Si(111) with a full layer of F, one on each top Si atom, etch step (*Si)3Si• + COF2(g) → (*Si)3SiF + COF(g) (the dangling bond taking F from COF2), surface area of 1.15 nm² per cell / transition-state theory on RPBE//r2SCAN+rVV10 (remark: r2SCAN+rVV10 missed its lab check on barriers; semilocal DFT tends to lower or remove radicals' barriers) / log10 of the rate of crossing the barrier in s⁻¹ (from the gas at 1 Torr, per free site, 25 °C) -15.3 / log10 of the rate of crossing the barrier in s⁻¹ (from the gas at 1 Torr, per free site, 250 °C) -7.4 / log10 of the rate of crossing the barrier in s⁻¹ (from the gas at 1 Torr, per free site, 600 °C) -2.9
OH-terminated SiO₂(101) (α-cristobalite, single silanols, 4.9 OH nm⁻²), etch step (*O)3SiF + MeOH(g) → (*O)2SiF(OCH3) + *OH (MeOH breaking the Si-O back bond), simulation cell of 1.63 nm² / transition-state theory on HSE06-D3(BJ)//r2SCAN+rVV10 (remark: r2SCAN+rVV10 missed its lab check on barriers; a higher saddle may lie on the way) / log10 of the rate of crossing the barrier in s⁻¹ (from the gas at 1 Torr, per free site, 250 °C) -7.1 / log10 of the rate of crossing the barrier in s⁻¹ (from the gas at 1 Torr, per free site, 600 °C) -3.5 / log10 of the rate constant of crossing the barrier in s⁻¹ (from the adsorbed state, 25 °C) -13.5 / log10 of the rate constant of crossing the barrier in s⁻¹ (from the adsorbed state, 250 °C) -2.5 / log10 of the rate constant of crossing the barrier in s⁻¹ (from the adsorbed state, 600 °C) 3.3